First-principles data

tetragonal V4CrMn in No. 123, (1 1 0) facet, 8.1 Å film
functional: MACE-MPA-0 (machine-learned potential)
surface energy: 2.7 J/m2

cubic Mg2Rh6C in No. 225, (1 1 1) facet, 9.0 Å film
functional: GGA-PBEsol
surface energy: 2.1 J/m2

tetragonal Rh2WO6 in No. 136, (0 0 1) facet, 4.5 Å film
functional: r²SCAN
surface energy: 2.1 J/m2

tetragonal ordered Cd0.5Zn0.5S in No. 122, (1 1 0) facet, 6.0 Å film
functional: GGA-PBEsol
surface energy: 0.5 J/m2

rhombohedral Co4Pd in No. 166, (11-20) facet, 6.3 Å film
functional: HSE
remark: doubtful: it includes the strain energy of another functional's geometry
surface energy: 1.6 J/m2

orthorhombic La3Cu in No. 44, (1 0 0) facet, 9.0 Å film
functional: r2SCAN+SOC
remark: doubtful: it includes the strain energy of another functional's geometry
surface energy: 0.9 J/m2

hexagonal Ca2Cu3Ga in No. 194, (10-10) facet, 13.8 Å film
functional: GGA-PBEsol
surface energy: 0.8 J/m2

tetragonal Ti2FeIn in No. 123, (1 1 0) facet, 4.1 Å film
functional: GGA-PBEsol
surface energy: 1.7 J/m2